{"formula": "rhombohedral MgCd2Zn3O6", "sg": "R3", "xc": "r2SCAN", "E_form [eV per atom]": -1.66}
{"formula": "AgCd2GaS4", "sg": "I-42m", "xc": "MACE-MPA-0 (machine-learned potential)", "E_form [eV per atom]": -0.59}